Computed values

Compound & Space group & Method & Calculated E$_{g}$ [eV] \\
\hline
monoclinic InN$_{3}$SnZn & #9 & HSE06 & 1.04 \\